One impact of a neutral 15 eV He atom on W(100) without adsorbates (incident at 90° to the surface plane, undeflected path 0.77 and 1.23 Å from W atoms at the top and 1.5 Å below it, respectively, target temperature 0 K, depth increasing inward from the highest host atom) was studied in r2SCAN molecular dynamics (remark: one trajectory, not a mean), where its ΔE_pot(t = 0.5 fs) equals 0.03 eV, its ΔE_pot(t = 2.9 fs) equals 0.12 eV, its ΔE_pot(t = 5.3 fs) equals 0.32 eV, its ΔE_pot(t = 7.8 fs) equals 1.21 eV, its ΔE_pot(t = 11.1 fs) equals 9.76 eV and its ΔE_pot(t = 14.1 fs) equals 3.25 eV.

Within r2SCAN molecular dynamics, the recoil ejection of OH from the surface of hydroxylated monoclinic HfO2(001), with 7.6 bridging OH per nm² (one run with OH recoiling as a unit at an initial 7.952 eV along the outward normal, bound to the surface by 2 O–Hf bonds, its O starting 0.51 Å below the uppermost atom, 1.06 nm² supercell at 0 K) is found to have a ΔE_pot(t = 5.79 fs) of 1.05 eV, a ΔE_pot(t = 12.15 fs) of 2.58 eV, a ΔE_pot(t = 19.34 fs) of 3.72 eV, a ΔE_pot(t = 26.09 fs) of 4.47 eV, a ΔE_pot(t = 35.02 fs) of 5.15 eV and a ΔE_pot(t = 45.38 fs) of 5.53 eV.

The recoil ejection of SiH from the surface of α-cristobalite SiO2(101) with 4.9 Si-H per nm² (one run with SiH recoiling as a unit at an initial 23.13 eV along the outward normal, bound to the surface by 3 Si–O bonds, its Si starting 1.35 Å below the uppermost atom, 1.63 nm² supercell at 0 K) was studied in r2SCAN molecular dynamics, where its ΔE_pot(t = 4.42 fs) equals 3.00 eV, its ΔE_pot(t = 9.01 fs) equals 8.10 eV, its ΔE_pot(t = 14.61 fs) equals 12.49 eV, its ΔE_pot(t = 21.82 fs) equals 14.83 eV, its ΔE_pot(t = 30.76 fs) equals 15.72 eV and its ΔE_pot(t = 42.21 fs) equals 16.99 eV.

One impact of a neutral 15 eV Ar atom on Si(100)-(2×1), with one Br on each dimer atom (incident along the normal, on a line that passes 0.93 Å from Br 2.1 Å above the top and 0.70 Å from Si at the top, slab at 0 K, depths below the host's highest atom, negative above it) was studied in r2SCAN molecular dynamics (remark: one trajectory, not a mean), where its ΔE_pot(t = 1.3 fs) equals -0.01 eV, its ΔE_pot(t = 8.9 fs) equals 0.04 eV, its ΔE_pot(t = 16.6 fs) equals 0.67 eV, its ΔE_pot(t = 24.8 fs) equals 4.32 eV, its ΔE_pot(t = 33.1 fs) equals 8.44 eV and its ΔE_pot(t = 37.8 fs) equals 6.11 eV.

Within r2SCAN molecular dynamics, the recoil ejection of GeCl from the surface of (100) face of Si0.5Ge0.5 with a dimer reconstruction of 2×1 periodicity and one chemisorbed chlorine per dimer atom (kick 25° from the outward normal at a random open azimuth to the group GeCl as a whole, which has 2 Ge-Ge and 1 Ge-Si bonds to the surface and whose Ge lies 2.05 Å below the highest atom, 1.22 nm² cell at 0 K, one trajectory after a recoil of 7.157 eV) is found to have a ΔE_pot(t = 17.99 fs) of 1.07 eV, a ΔE_pot(t = 34.51 fs) of 2.64 eV, a ΔE_pot(t = 57.57 fs) of 3.88 eV, a ΔE_pot(t = 85.19 fs) of 4.45 eV, a ΔE_pot(t = 113.01 fs) of 4.88 eV and a ΔE_pot(t = 148.78 fs) of 5.18 eV.

One impact of a neutral 35 eV Ar atom on free sheet of graphene (incident along the normal, on a line that passes 1.10 Å from C at the top and 1.11 Å from C at the top, slab at 0 K, depths below the host's highest atom, negative above it) was studied in r2SCAN molecular dynamics (remark: one trajectory, not a mean), where its ΔE_pot(t = 1 fs) equals -0.02 eV, its ΔE_pot(t = 6 fs) equals 0.38 eV, its ΔE_pot(t = 11.1 fs) equals 3.39 eV, its ΔE_pot(t = 16.7 fs) equals 13.38 eV, its ΔE_pot(t = 19.5 fs) equals 17.83 eV and its ΔE_pot(t = 27.1 fs) equals 19.98 eV.

One impact of a neutral 6.8 eV Xe atom on bare Pt(111) (incident at 30° from the normal, on a line that passes 1.75 Å from Pt at the top and 1.50 Å from Pt at the top, slab at 0 K, depths below the host's highest atom, negative above it) was studied in r2SCAN molecular dynamics (remark: one trajectory, not a mean), where its ΔE_pot(t = 1.3 fs) equals -0.06 eV, its ΔE_pot(t = 24 fs) equals -0.11 eV, its ΔE_pot(t = 44.4 fs) equals -0.12 eV, its ΔE_pot(t = 64.9 fs) equals 0.13 eV, its ΔE_pot(t = 86.4 fs) equals 1.70 eV and its ΔE_pot(t = 96.3 fs) equals 2.56 eV.

Within r2SCAN molecular dynamics, the recoil ejection of CuF from the surface of initially bare Cu(111), then modified (added F: 1.5 per nm²) (kick along the outward normal to the group CuF as a whole with ligands that it shared with its neighbours, which has 9 Cu-Cu and 2 F-Cu bonds to the surface and whose Cu lies 1.40 Å below the highest atom, 0.66 nm² cell at 0 K, one trajectory after a recoil of 5.423 eV) (remark: may be off, as the trajectory didn't conserve energy well) is found to have a ΔE_pot(t = 15.36 fs) of 0.64 eV, a ΔE_pot(t = 30.81 fs) of 1.28 eV, a ΔE_pot(t = 47.17 fs) of 2.16 eV, a ΔE_pot(t = 66.33 fs) of 2.93 eV, a ΔE_pot(t = 89.22 fs) of 3.77 eV and a ΔE_pot(t = 115.37 fs) of 4.28 eV.